Computed values

Task: estimate the r²SCAN result for CuInSn (F-43m).
Answer: energy of formation -0.01 eV per atom